Al3Ni2Ru4Ti3 (P-3m1)
functional: TM
remark: doubtful: the average over energy may be far from the value at the Fermi level itself, and can even change the other way
density of states within about 0.4 eV of the Fermi level: 0.396 states/eV per atom

Al6CuNi2Pt3 (Cmmm), biaxial ε_∥ = -2.25%, (001) plane
functional: LAK
density of states within about 0.4 eV of the Fermi level: 0.357 states/eV per atom

Y2Pt5Si2 (P4/mmm)
functional: PET-OMat-S (machine-learned potential)
elastic constant C44: 79.95 GPa
Poisson's ratio (Hill average): 0.347
longitudinal speed of sound in a polycrystal: 4.186 km/s
transverse speed of sound in a polycrystal: 2.025 km/s
elastic Debye temperature: 261.4 K

UCuAs2 (P4/nmm)
functional: SevenNet-0 (machine-learned potential)
bulk modulus: 107 GPa

In2CS (I-42d)
functional: r²SCAN
mean electron effective mass: 0.09 electron masses

FeRh2Ga3 (P4/mmm)
functional: GGA-PBEsol
formation energy: -0.5 eV per atom

Pb2Zn5S5Se2 (R3m), on the lattice of Cd2Zn5S5Se2
functional: GGA-PBEsol
calculated smallest direct gap: 1.185 eV

HfHgNi4 (F-43m)
functional: SevenNet-l3i5 (machine-learned potential)
shear modulus (Hill average): 49.11 GPa
Young's modulus (Hill average): 136.4 GPa
elastic constant C11: 254.9 GPa
elastic constant C12: 178.2 GPa
elastic constant C44: 57.95 GPa
Poisson's ratio (Hill average): 0.388

MgNZr3 (Pm-3m)
functional: r²SCAN
bulk modulus: 133 GPa

BaRu2AsP (I4mm)
functional: HSE
bulk modulus: 91 GPa

Al2As3Ga4P3 (Pm), uniaxial strain ε = +1.2% along [100]
functional: r²SCAN
volume: 22 Å³ per atom

CrCu2GeSe4 (Pmn21)
functional: PBEsol+DMFT
calculated band gap: 0.0 eV

Al6MoNb (P4/mmm), under uniaxial strain of -4.5% in the [001] direction, other dimensions fixed
functional: optB88-vdW
calculated band gap: 0.0 eV

C3Ge7Si2 (P3m1)
functional: r²SCAN
density of states within about 0.4 eV of the Fermi level: 0.143 states/eV per atom

Ge2Al2S5 (P-3m1), on the lattice of Ge2Ga2S5
functional: LDA
calculated band gap: 0.0 eV

Al3Co2Cu (P4/mmm)
functional: AM05
volume: 12 Å³ per atom

Ru3Ni2Al5 (P2/m), +1.5% biaxial strain in the (001) plane, other dimensions held
functional: AM05
density of states within about 0.2 eV of the Fermi level: 0.254 states/eV per atom

O3RbSn2Tl (R-3m)
functional: GGA-PBEsol
formation energy: -1.2 eV per atom

CNb3Si (Cmcm)
functional: MS1
density of states within about 0.2 eV of the Fermi level: 0.450 states/eV per atom

CsN2Nb (Fd-3m)
functional: r2SCAN0
calculated smallest direct gap: 3.563 eV
median energy of the optical transitions: 6.854 eV

Cd2HfN4Zr (P2/m)
functional: r²SCAN
bulk modulus: 191 GPa

C5N4 (R3c), +2.25% shear strain between [1-100] and [11-20]
functional: SCAN+rVV10
calculated band gap: 6.4 eV

GaInNa2Te4 (Amm2)
functional: GGA-PBEsol
volume: 36 Å³ per atom

Rb2CuAgHfTe4 (C222)
functional: HSE
volume: 34 Å³ per atom